Calculated properties

| Crystal | Space group | Functional | Remark | net magnetic moment μ [μB/atom] | experimental value |
|---|---|---|---|---|---|
| Be3Mn4Si3O12S | P-43n | PBEsol | in its own antiferromagnetic order | 0.00 | - |
| orthorhombic CuGeO₃ | Pmma | PBEsol | in its own antiferromagnetic order | 0.00 | - |
| dwornikite (NiSO₄·H₂O) | - | BEEF-vdW | in its own antiferromagnetic order | 0.00 | - |
| Ba₂CuO₆Te | C2/m | rVV10 | in its own antiferromagnetic order | 0.00 | - |
| Sc₅Sn₃ | P6₃/mcm | HSE06 | - | 0.05 | - |
| Mn₄Nb₂O₉ | P3̄c1 | r2SCAN+U | in its own antiferromagnetic order | 0.00 | - |
| Nb5Ge3 | I4/mcm | BLYP | - | 0.00 | - |
| Ni₃O₆Te | R3 | r2SCAN+D4 | in its own antiferromagnetic order | 0.00 | - |
| CoO₃Ti | R3̄ | optB86b-vdW | in its own antiferromagnetic order | 0.00 | - |
| AgGeYb | P6̄2m | revTPSS | - | 0.00 | - |
| α-C₂SiTi₃ | - | LDA | - | 0.00 | - |
| YIG (Fe₅O₁₂Y₃) | - | PBE+U | - | 0.25 | saturation moment per atom 0.248 μB (garnet, magnetisation versus temperature) |
| Heusler Ni2HfAl | Fm-3m | vdW-DF-cx | - | 0.00 | - |
| Eu9MgB20O41S2 | P63/m | PBE | - | 0.78 | - |
| BaY2CuO5 | Pnma | revPBE | in its own antiferromagnetic order | 0.00 | - |
| FePS₃ | C2/m | BLYP | it relaxed far from the starting structure; in its own antiferromagnetic order | 0.00 | - |